Calculated properties

Compound  Space group  System  Method  Remark  Result
PbS₂Se₂Ti  P3m1  -  rev-vdW-DF2  -  atomic volume 23.2 Å3/atom
ordered WSe₀.₂₅S₁.₇₅  R3m  -  PBE+D3(BJ)  -  calculated band gap 0.90 eV
GaInO₃  P6₃/mmc  (0001) in-plane biaxial strain of -1.6%  LDA  -  harmonic average of the effective mass of holes over crystal directions 1.732 m₀; elastic strain energy 6.267 meV per atom; mean in-plane stress (negative in compression) -5.783 GPa
AlGaInP₃  P3m1  -  SevenNet-l3i5 (machine-learned potential)  without LO-TO splitting  highest optical phonon frequency at Γ 394 cm⁻¹
B₂NP  R3m  +2% biaxial strain parallel to (0001), zero out-of-plane strain  GFN1-xTB (tight binding)  -  elastic strain energy 10.82 meV per atom; mean in-plane stress (negative in compression) 9.547 GPa
MgPb₂S₂Se  P3̄m1  (0001) in-plane biaxial strain of +3%  SevenNet-l3i5 (machine-learned potential)  without LO-TO splitting  highest optical phonon frequency at Γ 224 cm⁻¹
MgSnO2  Pm  at 2.5 GPa  PBE+D3(BJ)  -  calculated band gap 1.11 eV
BaSrTi2Se6  P4/mmm  at 2 GPa  MACE-MPA-0 (machine-learned potential)  -  atomic volume 24.6 Å3/atom